Simulation summary

formula, symmetry, case, method, remark, result, experiment
TiMoGe2Si2 (100) surface, #5, 6.3 Å film, r²SCAN, doubtful: it includes the strain energy of another functional's geometry, surface energy σ 1.68 J/m², -
ordered Sr0.5Ca0.5Br2, #166, "neutral vacant Sr site (VSr), 24-atom cell, from the pure elements", PW91, doubtful: it includes the strain energy of another functional's geometry, formation energy 8.02 eV, -
HfWN2, #25, "N-site S (SN) (next to 4 Hf and 2 W), 1 in 16", GGA-PBEsol, -, cell parameter a 2.895 Å; b 2.959 Å; unit-cell parameter c 5.141 Å; average distance from the dopant site to its 6 nearest neighbors 2.341 Å; change in average atomic volume 2.741 %, -
Zr2Ti2Te5Se3, -, sheet, r²SCAN, doubtful: it includes the strain energy of another functional's geometry, mixing energy relative to isostructural ZrTiSe4 and ZrTiTe4 sheets 8.096 meV/atom, -
ordered In0.5Ga0.5Se, #156, "two-dimensional structure, 2 layers", PBE+D3(BJ), -, ionisation energy 5.66 eV, -
lonsdaleite Ge (10-10) surface, -, "3.5 Å film, hydrogen-capped", SevenNet-0 (machine-learned potential), -, E_surf with the bulk solid and H2 molecules as reference states 0.032 J/m², -
TaNb2C3 (001) surface, #139, 13.4 Å film, r²SCAN, -, work function φ 3.43 eV, -
TaPO (010) surface, #14, 8.5 Å film, GGA-PBE, -, average nearest-neighbor distance ⟨d_NN⟩ 2.077 Å; vertical distance between the film's topmost and bottommost nuclei 7.458 Å; minimum nearest-neighbour distance 1.865 Å, -
Mg6Zn5In, #44, -, GGA-PBE, -, V/N 19.9 Å³ per atom, -
rock-salt ZnO, Fm-3m, "(110) surface, 10.7 Å film", PBE+D3, -, work function φ 5.17 eV, "ZnO (phase not stated): work function 4.4 eV (powder, before Cs deposition)"
rock-salt VC, Fm-3m, "(001) surface, 8.3 Å film", GGA-PBE, -, work function φ 4.18 eV, VC (Fm-3m): work function 3.85 eV (298 K)
ordered Mg0.5Cd0.5Se, #156, "neutral interstitial H (H_i), 36-atom cell", PBE+D3(BJ), "doubtful: the moment doesn't fit the electron count, so bands are partly filled on this k-mesh", net spin magnetisation per cell 0.750 μ_B; highest spin moment of any atom 0.220 μ_B, -
HfSi2, -, "(001) film, about 9 Å thick, with Ta for the outermost Hf", GGA-PBEsol, -, average nearest-neighbor distance ⟨d_NN⟩ 2.512 Å; separation of the outermost nuclei along the surface normal 7.593 Å; substituent–host NN distance in the slab 2.532 Å, -
CsFeS2, #44, -, r2SCAN+rVV10, -, computed widest gap in the density of states around E_F 1.358 eV; computed HOMO-LUMO gap 1.358 eV, -
InGaAlPAs2, #6, -, GGA-PBEsol, -, mean nearest-neighbour (NN) distance of gallium for a coordination number of 4 2.443 Å; mean nearest-neighbour (NN) distance of indium for a coordination number of 4 2.570 Å, -
Hf2Ta2TiSe10, #156, "neutral vacant Se site (VSe) (site 4 of 10), 45-atom cell, from the pure elements", PBE+D3(BJ), -, formation energy 3.44 eV, -
BaSrAg4O4, #119, -, GGA-PBEsol, doubtful: the cell and its end members may not have kept one structure, energy relative to the composition-weighted average of BaAg2O2 and SrAg2O2 in their I41/amd forms 5.447 meV/atom, -
WSnSe4, #187, "W-site Nb (NbW), 1 in 4", rev-vdW-DF2, -, cell parameter a 3.553 Å; unit-cell parameter c 12.63 Å; average distance from the dopant site to its 6 nearest neighbors 2.637 Å; change in average atomic volume -0.415 %, -
epsilon-Cu3Sn (100) surface, #59, 8.5 Å film, LDA (VWN), -, density of states N(E) averaged over approximately E_F ± 0.2 eV 0.319 states/eV per atom, -
ordered Sn0.5Si0.5O2, #65, "neutral antisite Si on the Sn sublattice (SiSn), under -1.5% of biaxial strain in the (010) plane ({110} on the underlying tetragonal axes), 24-atom cell", GGA-PBE, -, computed widest gap in the density of states around E_F 2.456 eV; computed HOMO-LUMO gap 2.456 eV, -
L12 MnPt3, Pm-3m, "(111) surface, 4.5 Å film", GGA-PBE, doubtful, density of states N(E) averaged over approximately E_F ± 0.2 eV 1.089 states/eV per atom, -
BaAgAs (11-20) surface, #194, 4.5 Å film, optB88-vdW, doubtful: it includes the strain energy of another functional's geometry, surface energy σ 0.79 J/m², -
NiSi, #59, "Si-site Al (AlSi), 6.25% Al", GGA-PBE, -, density of states N(E) averaged over approximately E_F ± 0.4 eV 0.250 states/eV per atom, -
α-PbO2-type SnO2, Pbcn, -, PBE+D3, doubtful: it includes the strain energy of another functional's geometry, formation energy -1.47 eV per atom, "SnO2 (P42/mnm): formation enthalpy -577.6 kJ/mol, or -1.995 eV/atom (298 K)"